hexagonal niobium diselenide (P63/mmc, No. 194); DFT (PBE); density of states within about 0.2 eV of the Fermi energy: 0.904 states/eV per atom
chalcopyrite lithium indium telluride (I-42d, No. 122); PBE+D3(BJ); G_VRH: 12.51 GPa; VRH Young's modulus: 32.92 GPa; stiffness matrix element C11: 38.68 GPa; stiffness matrix element C12: 23.46 GPa; stiffness matrix element C13: 25.26 GPa; stiffness matrix element C33: 43.38 GPa
trigonal ordered Sn0.5Ge0.25Si0.25 (P3m1, No. 156), P dopant on a Si site (next to 1 Ge and 3 Sn), 1 in 8; r2SCAN meta-GGA; lattice parameter a: 4.291 Å; c-axis length: 14.06 Å; avg. dopant–NN distance (4 neighbors): 2.586 Å; change in cell volume per atom: 0.029 %
Al2PAs (P-4m2), neutral Al vacancy, 32-atom cell, from the pure elements; PBE+D3 (remark: doubtful: it includes the strain energy of another functional's geometry); E_form: 4.57 eV
double perovskite Sr2LiReO6 (Fm-3m); SevenNet-l3i5 (machine-learned potential); cell volume per atom: 12.6 Å^3/atom
cubic K2WBr6 (Fm-3m, No. 225); DFT (PBEsol) (remark: doubtful: it includes the strain energy of another functional's geometry); ΔE_f: -1.14 eV/atom; vs experiment: K2WBr6 (phase not stated): formation enthalpy = -1085 kJ/mol (single crystal, 298 K)
MgFeO2 (R-3m), neutral O interstitial, 28-atom cell; DFT (PBE); density of states within about 0.4 eV of the Fermi energy: 0.328 states/eV per atom; spin polarization ratio near the Fermi energy: -76.46 %; total spin moment m_s of the cell: 30 Bohr magnetons; largest single-site spin moment (m_max): 3.674 Bohr magnetons
cubic ordered Ga0.25Al0.75N (P-43m, No. 215), neutral missing Ga atom, 32-atom cell; r2SCAN meta-GGA; total spin moment m_s of the cell: 3 Bohr magnetons; largest single-site spin moment (m_max): 0.465 Bohr magnetons
trigonal Sc2InN3 (P-3m1, No. 164), neutral F interstitial, 24-atom cell; DFT (PBEsol); computed largest energy gap near the Fermi level: 1.057 eV; computed energy gap between occupied and unoccupied states: 0.000 eV
In2TeS (Pmn21), (100) surface, 8.4 Å film; PBE0@PBE; computed electronic band gap: 2.08 eV
orthorhombic ordered NbAs0.5P0.5 (Imm2, No. 44), (010) face, 8.5 Å film; r2SCAN meta-GGA; work function: 4.65 eV
hexagonal Cu3Sn (P63/mmc, No. 194), (0001) face, 4.2 Å film; DFT (PBE); density of states within about 0.2 eV of the Fermi energy: 0.509 states/eV per atom
cubic VFe (Pm-3m, No. 221), (110) face, 8.0 Å film; DFT (PBEsol); net magnetization: 0.07 μB per atom
cubic LiCd (Fd-3m, No. 227); DFT-LDA; density of states within about 0.2 eV of the Fermi energy: 0.311 states/eV per atom; Fermi velocity averaged over the Fermi surface: 10.62 10⁵ m/s
trigonal TiW2 (P-3m1, No. 164), (11-20) face, 6.7 Å film; DFT (PBEsol); surface energy: 3.01 J/m2
monoclinic ZrSnSSe3 (Cm, No. 8), two-dimensional (2D) nanosheet, 1 layer; PBE+D3(BJ); ionisation energy: 5.97 eV